Formula & Case & Functional & Remark & Quadrupole coupling eQVzz/h of ⁹¹Zr [MHz] & Net spin on the atom (in its Voronoi cell) [electrons] \\
\hline
monoclinic ZrO2 & substitutional As on the O site, charge +2, spin 1/2, on the O site with 3 Zr at a mean 2.09 Å, about C1 symmetry, nucleus: Zr with 6 O at 2.03 to 2.34 Å and 1 As at 2.86 Å, 2.86 Å from the atom with the most spin & r2SCAN on HSE06 geometries & this charge is never the stable one & -42.6 & 0.099 \\